Simulation summary

Q: What does DFT (r2SCAN) give for the (0001) surface of HgGa4Sb4Te [R3m] (remark: may be polar)?
A: The surface energy per unit area is 0.47 J/m².

Q: What does DFT (r2SCAN) give for the AlZn<sub>2</sub>CuSe<sub>4</sub> (102) surface [I-4, #82]?
A: The surface energy per unit area is 0.48 J/m².